Within r²SCAN, the (102) surface of MoReSi₂ (molybdenum rhenium silicide) (space group P2₁, no. 4) is found to have an E_surf of 2.5 J/m^2.
Within r²SCAN, a Cu₂B₂SeS₃(101) slab (space group C2, no. 5) is found to have an E_surf of 0.4 J/m^2.